DFT results

Hf substituted for one Si atom 2.7 Å below the Si-terminated hexagonal MoSi2(10-11) surface | rev-vdW-DF2 | vertical position of Hf above the clean surface's outermost atoms: -2.68 Å | off-site displacement of Hf: 0.10 Å | d_min(Hf–Mo): 2.67 Å | d_min(Hf–Si): 2.70 Å | Hf Bader charge: 1.19 e | maximum host-atom displacement Δr_max: 0.28 Å